compound & theory & remark & result \\
\hline
single Os adatom on clean MgO(100) & r2SCAN+rVV10 & functionals disagree on its spin & shortest interatomic distance to O at the top of the lowest hopping barrier 2.44 Å; height above the topmost atom of the clean surface at the saddle point of the lowest-barrier hop 2.02 Å; net Bader charge at the saddle point of the lowest-energy hopping path -0.22 e; size of the adatom's Hirshfeld spin moment at the activated state of the easiest hop 3.65 μ_B \\
a single Al adatom on Si(100)-(2×1), with one OH and one H on each dimer, and every OH on the same side of the row & r2SCAN+rVV10 & the adatom is only metastable, as it can react with the surface; may depend on the cell and k-mesh & nearest-neighbour distance to O at the preferred adsorption site 2.01 Å; height h at the preferred adsorption site, above the top atom of the clean surface -0.80 Å; net Bader charge at the lowest-energy adsorption site 1.05 e; magnitude of the adatom's Hirshfeld magnetic moment (spin only) at the lowest-energy site 0.00 μ_B \\